Task: estimate the G0W0@r2SCAN + r2SCAN relaxation energies result for Rh on Hf's site in monoclinic HfO2 (space group P21/c) (remark: less sure for a partly filled d or f shell; the host's gap may be too narrow; not converged with the cell's size; not checked against measurements).
Answer: acceptor level (0/-) above Ev 2.02 eV and transition level (-/3-) above Ev 4.35 eV

Task: estimate the transition-state theory on RPBE with PBEsol's prefactor result for a single Cu adatom at a close-packed step, with Ti in every second site of its edge, of Cu(100) (remark: the same calculation in r2SCAN+rVV10 missed its lab check on barriers; the added element's arrangement is assumed).
Answer: hop frequency per pathway for crossing the descending step at 25 °C 10000 s⁻¹, hop frequency per pathway for crossing the descending step at 100 °C 550000 s⁻¹, hop frequency per pathway for crossing the descending step at 250 °C 5.3e+07 s⁻¹ and hop frequency per pathway for crossing the descending step at 400 °C 6.7e+08 s⁻¹

Task: estimate the r2SCAN+rVV10 result for ClF3 on the bare RuAl(110) surface (coverage 1.00 per nm², reacted: split into Cl (on Al and Ru), F (on Al and Ru) and 2 × F (on Al), 3 Cl-F bonds opened).
Answer: QTAIM net charge on the adsorbate's original atoms -3.22 e and work function change upon adsorption 0.47 eV

Q: What does PBE0-D3(BJ)/SMD//B3LYP-D4 give for the aqueous cleavage of the Si-N bond of Si(CH2SiH3)(OH)2-NHSiH3 (a cluster model of SiCN) by HF2⁻ (3 further explicit waters, etchant at 1 mol/L, associative path) (remark: this method missed its lab check; ωB97M-V's Si-N barriers are far below those from measured etch rates)?
A: The effective activation Gibbs energy at 25 °C (maximum rise above the lowest preceding minimum, reactants included) is 68.9 kJ/mol and the log₁₀(k_TST/s⁻¹) per bond (25 °C, [etchant] = 1 M) is 0.7.

Task: estimate the r2SCAN+rVV10 result for the etch step H2O2(g) → H2O (near the surface, with no covalent bond to it) + O (on a further Si and a further H), with the surface's Si-H parted (the first reaction of H2O2 near the Si-H end group's bond of (*Si)3SiH) on Si(111) covered by 1 ML H (one per top Si atom) (surface unit cell of 1.15 nm²).
Answer: zero-point energy correction to the activation barrier, relative to the adsorbed state -0.08 eV, zero-point energy correction to the transition-state energy, relative to the separated reactants -0.05 eV, zero-point energy correction to the pre-reaction adsorption energy 0.03 eV and ZPE(product) − ZPE(separated reactants) 0.04 eV

Task: estimate the r2SCAN+rVV10 result for AlN (wurtzite), Ca content 8.33% and Zr content 8.33% of cation sites ((0001)-oriented film at +2% biaxial strain, single Al40Ca4Zr4N48 special quasirandom structure) (remark: the same calculation in HSE06 missed its lab check).
Answer: calculated band gap (counting any defect levels) 2.6 eV

Task: estimate the B3LYP-D4/C-PCM result for the second intermediate of Ge-Si bond breaking in the aqueous etching of SiGe by HF (modeled with the Ge(SiH3)(OH)2-SiH3 cluster) (3 further explicit waters, etchant at 1 mol/L, associative path; at this point: with the bond broken and a new group on the center).
Answer: distance between the central Ge and the leaving Si 4.150 Å, length of the new Ge-F bond 1.794 Å and angle between the newly formed bond and the leaving-group bond 115 degrees

Q: What does transition-state theory on PBEsol give for Cu/Ti(0001) (single adatom, 3% biaxial tensile strain) (remark: not checked against measurements; only a scale, as the barrier is under 3 kT)?
A: The adatom hop rate per path along the easy diffusion direction at 25 °C is 5.1e+11 s⁻¹, the adatom hop rate per path along the easy diffusion direction at 100 °C is 6.8e+11 s⁻¹, the adatom hop rate per path along the easy diffusion direction at 250 °C is 9.5e+11 s⁻¹ and the adatom hop rate per path along the easy diffusion direction at 400 °C is 1.1e+12 s⁻¹.

Task: estimate the B2GP-PLYP-D3(BJ)//ωB97X-D3(BJ) result for the dissociative attachment process e + HfHCl → H + HfCl⁻ in the gas phase (remark: not checked against measurements).
Answer: thermochemical threshold at 0 K 2.42 eV

Q: What does DFT-HSE06 give for polar orthorhombic (Pca21) Hf0.5Zr0.5O2 with Se on 3.12% of the anion sites (no applied stress, one SQS realization with cell contents Hf16Zr16O62Se2) (remark: not checked against measurements)?
A: The calculated band gap (counting any defect levels) is 3.3 eV.

Q: What does scalar-relativistic r2SCAN give for a neutral Pd atom interacting with a neutral Lu atom in vacuum (lowest-energy state found, separate α and β spatial orbitals)?
A: The net number of unpaired spins at a separation of 0.35 Å is 1, the net number of unpaired spins at a separation of 0.4 Å is 1, the net number of unpaired spins at a separation of 0.45 Å is 3, the net number of unpaired spins at a separation of 0.5 Å is 3, the net number of unpaired spins at a separation of 0.6 Å is 3 and the net number of unpaired spins at a separation of 0.7 Å is 3.

Q: What does r2SCAN+rVV10//rev-vdW-DF2 give for the reaction cyclo[C(CH2CH3)CH2CH2CHCH]* → EtCpH* + H* on Rh(211) (EtCpH: 1-ethylcyclopentadiene) (remark: not checked against measurements; the slab's lower magnetic state isn't used)?
A: The reaction energy at infinite separation of the adsorbed species is -0.53 eV.

Q: What does ωB97M-V//ωB97X-D3(BJ) give for the gas-phase dissociation B(allyl)Me2⁻ → BMe2 + allyl⁻ (remark: not checked against measurements; the ion is at best metastable)?
A: The dissociation energy at 0 K is 2.63 eV.

Task: estimate the r2SCAN on HSE06 geometries result for a vacancy of Mg next to interstitial H in MgO (space group Fm-3m) (charge +1, spin 1, about Cs symmetry, nucleus: O with 6 Mg at 2.08 to 2.14 Å, 2.94 Å from the atom with the most spin, mean of 4 alike) (remark: HSE06, which gave the structure, may spread the hole too far; in a test radical the isotropic part was over 25% off the all-electron value).
Answer: isotropic part of the ¹⁷O hyperfine tensor -1.93 MHz and ¹⁷O dipolar hyperfine coupling T (A∥ = a_iso + 2T) -3.04 MHz

Task: estimate the DFT-r2SCAN result for an O atom (bonded to 3 Ga; 3.85 Å from the defect) at an O vacancy (charge 0; the missing O was bonded to 3 Ga; nearest metals Ga at 1.7 Å, Ga at 1.9 Å, Ga at 3.1 Å, Ga at 3.2 Å and Ga at 3.7 Å) in amorphous-phase Ga2O3 (remark: such values missed their lab check; a learned potential made the glass; includes a lasting rearrangement of the glass).
Answer: oxygen-17 quadrupolar coupling C_Q 5.98 MHz and quadrupolar asymmetry 0.17

Q: What does TASK give for an O vacancy near the interface of amorphous Al2O3 on amorphous InGaZn4O7 (3.0 Å into the amorphous Al2O3 from interface 1, at a site bonded to 3 Al) (remark: one site in one model; shallow levels aren't counted; the defect moves or rebonds away from this site; a lower structure may be missing)?
A: The stable charge state q for any EF in the a-InGaZn4O7 gap is 2 e.